Task: estimate the r2SCAN result for HfCeCa2As4 [P2/m, No. 10].
Answer: distance to the next valence band 0.00 eV

Task: estimate the r2SCAN result for TaCuAg2S4 [Pmn21, No. 31].
Answer: distance to the next valence band 0.28 eV

Q: What does r2SCAN give for LiSnF3 [R3m]?
A: The distance to the next valence band is 2.52 eV.

Q: What does r²SCAN+rVV10 give for RbC6HO4Cl2·2H2O [P21/c]?
A: The distance to the next valence band is 0.00 eV.

Task: estimate the r²SCAN+rVV10 result for C15H18ClF2NO [C2, No. 5].
Answer: distance to the next valence band 0.01 eV

Q: What does r2SCAN give for 4H-AlN?
A: The distance to the next valence band is 0.01 eV.

Task: estimate the r²SCAN+rVV10 result for Sr2LiRbBr6 [R3, No. 146].
Answer: distance to the next valence band 0.00 eV

Q: What does r2SCAN give for Li2NdReN4 [Pmn21]?
A: The distance to the next valence band is 0.13 eV.

Task: estimate the r²SCAN+rVV10 result for VO2F [Pbcm].
Answer: distance to the next valence band 0.05 eV

Q: What does r²SCAN+rVV10 give for C6H5FN2O4 [Pc, No. 7]?
A: The distance to the next valence band is 0.00 eV.

Q: What does r2SCAN give for TiSrSi2O7 [C2, No. 5]?
A: The distance to the next valence band is 0.16 eV.

Task: estimate the r²SCAN+rVV10 result for C8H6ClNO [P21/c, No. 14].
Answer: distance to the next valence band 0.00 eV

Task: estimate the r²SCAN+rVV10 result for AlAuK2Cl6 [C2, No. 5].
Answer: distance to the next valence band 0.00 eV

Q: What does r2SCAN give for HfBaN2 [I-42d, No. 122]?
A: The distance to the next valence band is 0.00 eV.

Task: estimate the r²SCAN+rVV10 result for CsLiZrSe3 [P21/m].
Answer: distance to the next valence band 0.00 eV

Task: estimate the r2SCAN result for Zn2MgO3 [Cc, No. 9].
Answer: distance to the next valence band 0.00 eV